DFT-LDA gives Al10Ru2NbTaTi2 (space group I4/mmm) a N(E) within ~0.4 eV of EF of 0.654 states/eV per atom.

TM gives AuSe (space group C2/c) a N(E) within ~0.4 eV of EF of 0.272 states/eV per atom.